Computed values

optB88-vdW//rev-vdW-DF2 predicts that the surface reaction Ir(C2H5)(CO)3_ads → Ir(CO)3_ads + C2H5_ads over Ir(111) (remark: the same calculation in rev-vdW-DF2 missed its lab check; a ligand is bound by another atom than usual; the barrier may be far too high, as the path may not begin at the reactant's lowest pose) has a reaction barrier measured from the adsorbed reactant of 1.40 eV.

optB88-vdW//rev-vdW-DF2 predicts that the dissociation of adsorbed TaF into adsorbed Ta and F on Al-terminated Al3Ta(110) (remark: the same calculation in rev-vdW-DF2 missed its lab check) has a reaction barrier measured from the adsorbed reactant of 0.90 eV.

RPBE//rev-vdW-DF2 gives the reaction CNC(CH2)NC* → CH2CNC* + CN* on Rh(111) a reaction barrier measured from the adsorbed reactant of 1.71 eV.

rev-vdW-DF2 gives the reaction AlF2* → AlF* + F* on Al-terminated RuAl(100) (remark: this method missed its lab check) a reaction barrier measured from the adsorbed reactant of 0.59 eV.

RPBE//rev-vdW-DF2 gives Cl loss from Ti(CH3)Cl* to give Ti(CH3)* and Cl* on Si-terminated C49-TiSi2(021) (a axis shortest, b axis longest) a reaction barrier measured from the adsorbed reactant of 0.59 eV.

r2SCAN+rVV10//rev-vdW-DF2 predicts that the surface reaction SiCl(ads) → Cl(ads) + Si(ads) on W(110) (remark: the same calculation in rev-vdW-DF2 missed its lab check; the saddle is mainly another motion than the bond's breaking) has a reaction barrier measured from the adsorbed reactant of 0.46 eV.

r2SCAN+rVV10//rev-vdW-DF2 gives the reaction SiHBr3* → SiHBr2* + Br* on Si-terminated tetragonal WSi2(112) (remark: the same calculation in rev-vdW-DF2 missed its lab check) a reaction barrier measured from the adsorbed reactant of 0.41 eV and an ETS relative to the gas-phase reactant of -0.11 eV.

optB88-vdW//rev-vdW-DF2 gives the reaction Ru(PhEt)(chd)* → Ru(cyclo[C(CHCH3)CHCHCHCHCH])(chd)* + H* on Ru(0001) (PhEt: ethylbenzene, chd: 1,3-cyclohexadiene) (remark: the same calculation in rev-vdW-DF2 missed its lab check) a reaction barrier measured from the adsorbed reactant of 0.37 eV and an ETS relative to the gas-phase reactant of -1.48 eV.

optB88-vdW//rev-vdW-DF2 gives the elementary step CH2NH2* → CH2NH* + H* at the Ni/Si-terminated (111) surface of NiSi (remark: the same calculation in rev-vdW-DF2 missed its lab check) a reaction barrier measured from the adsorbed reactant of 0.69 eV.

rev-vdW-DF2 predicts that HCN* dissociation to CN* + H* over Si-terminated TiSi(210) (lattice constants b < c < a) (remark: this method missed its lab check) has a reaction barrier measured from the adsorbed reactant of 1.00 eV and an ETS relative to the gas-phase reactant of -0.82 eV.

r2SCAN+rVV10//rev-vdW-DF2 predicts that the reaction Al(hfac)(CH3)* → Al(CH3)* + hfac* on Al-terminated θ-CuAl2(001) (hfac: hexafluoroacetylacetonate) (remark: the same calculation in rev-vdW-DF2 missed its lab check; the saddle has no imaginary mode on a rigid slab; the barrier may be too low, as DFT didn't follow the whole path) has a reaction barrier measured from the adsorbed reactant of 1.52 eV.

RPBE//rev-vdW-DF2 predicts that the CHCHCH* → CHCHC* + H* step on the Ni-terminated δ-Ni2Si(100) slab (axes b < a < c) has a reaction barrier measured from the adsorbed reactant of 0.79 eV.